Simulation summary

[DFT-r2SCAN] titanium oxide Ti3O2 (space group R-3c, no. 167): ΔEf = -2.26 eV atom⁻¹
[r²SCAN+rVV10] InSe3 (space group P1): ΔEf = -0.36 eV atom⁻¹
[r²SCAN+rVV10] beryllium vanadium sulfide Be4VS5 (space group P3m1, no. 156): ΔEf = -1.17 eV atom⁻¹
[DFT-r2SCAN] TlAgAl2Si2O8 (space group R3, no. 146): ΔEf = -2.58 eV atom⁻¹
[r²SCAN+rVV10] K2(NO3)(N3) (space group Pmc21, no. 26): ΔEf = -0.71 eV atom⁻¹
[DFT-r2SCAN] Ti3SiC2 MAX phase: ΔEf = -0.93 eV atom⁻¹
[DFT-HSE06] ZnSnP2 (space group Pna21): ΔEf = -0.26 eV atom⁻¹ [experiment: ZnSnP2 (I-42d): formation enthalpy = -86.6 kJ/mol]
[r²SCAN+rVV10] thallium tin sulfide Tl2SnS3 (space group Pnma, no. 62): ΔEf = -0.47 eV atom⁻¹
[DFT-r2SCAN] Cs2WO3S (space group P-3, no. 147): ΔEf = -2.05 eV atom⁻¹
[rev-vdW-DF2] ordered W0.5Mo0.5SeS (space group P-6m2, no. 187): ΔEf = -0.74 eV atom⁻¹
[r²SCAN+rVV10] Ti5NbTe2 (space group P-4m2): ΔEf = -0.38 eV atom⁻¹
[DFT-r2SCAN] ordered CdSe1.5S0.5 (space group P21, no. 4): ΔEf = -0.46 eV atom⁻¹